Compound & Symmetry & Case & Method & Remark & Quadrupole coupling eQVzz/h of ⁶⁹Ga [MHz] & Net spin on the atom (in its Voronoi cell) [electrons] \\
\hline
wurtzite GaN & P63mc & As on N's site next to F on N's site, charge +1, spin 1/2, about C1 symmetry, nucleus: Ga with 3 N at 1.92 to 1.94 Å, 2.9 Å from the atom with the most spin & r2SCAN on HSE06 geometries & this charge is never the stable one & 61.3 & 0.148 \\